Formula  Symmetry  Case  Method  Remark  Result
TiS5  Cmcm, #63  two-dimensional (2D) nanosheet, 2-layer slab  DFT-r2SCAN  doubtful  work function 5.2 eV
InGa5PAs5  Cm, #8  -  DFT-PBEsol  -  electron effective mass 0.03 electron masses
BaNi2Ge  R-3m  (11-20) surface, 4.1 Å film  r2SCAN+rVV10  -  calculated band gap 0.0 eV
Ca3RhGa3Ge2(10-10) slab  P-62m, #189  slab thickness = 5.9 Å  optB88-vdW  -  density of states within about 0.2 eV of the Fermi level 1.023 states/eV per atom
TiNb2Ru4Al  R-3m, #166  Ru_{Al} (q = 0) center, 32-atom supercell, elemental reference states  PET-MAD-S 1.6 (machine-learned potential)  -  formation energy 2.6 eV
rock-salt ScN  Fm-3m  neutral N interstitial, 32-atom cell, Sc-rich  DFT-r2SCAN  -  formation energy 8.7 eV
RuIr  P-3m1  (10-10) surface, 4.7 Å film  WC  -  work function 5.3 eV
Pt2Ag3  -  (110) thin film, thickness ≈ 9 Å, indexed as {210} in the underlying cubic cell, Li substituted for the outermost Ag  DFT-PBEsol  -  mean distance to the nearest neighbour 2.684 Å; height between the outermost atoms 7.763 Å; distance from a replaced site to the nearest atom of the rest of the film 2.634 Å
AlB2-type hafnium diboride  P6/mmm, #191  -  DFT-PBEsol  -  density of states within about 0.4 eV of the Fermi level 0.097 states/eV per atom
ZnInAlTe4  I-4, #82  Pb_{In} center, 1/8 substitution  DFT-PBEsol  doubtful: the moment doesn't fit the electron count, so bands are partly filled on this k-mesh  net spin moment of the cell 0.749 μB; largest spin moment on one atom 0.075 μB
tetragonal Cu3AsS4  -  O_{S} center, 1/16 substitution  DFT-PBEsol  -  density of states within about 0.4 eV of the Fermi level 0.253 states/eV per atom
La5Co2Ge  Fmmm  neutral Ge vacancy, 32-atom cell, from the pure elements  MACE-MPA-0 (machine-learned potential)  -  formation energy 2.4 eV